Computed values

[vdW-DF-C09] TaNbO5 (Pm, monoclinic), neutral Nb monovacancy, supercell size: 28 atoms (remark: doubtful: the moment doesn't fit the electron count, so bands are partly filled on this k-mesh): net spin moment of the cell = 0.555 μB, largest spin moment on one atom = 0.298 μB
[RPBE] MgZnO2 (P3m1), Ni substituting for Zn, 1 in 9: net spin moment of the cell = 2 μB, largest spin moment on one atom = 1.584 μB